Computed values

Compound  Space group  System  Theory  Remark  Result
W3Mo2Si10  C2/m  +1% uniaxial strain along [001], other dimensions held  PET-OMAD-S (machine-learned potential)  -  strain energy 1.703 meV atom⁻¹; tension-positive uniaxial stress 3.999 GPa
Co2Pd4Ge2Si  Pm  -  PET-OMat-S (machine-learned potential)  without LO-TO splitting  highest optical phonon frequency at Γ 355 cm^-1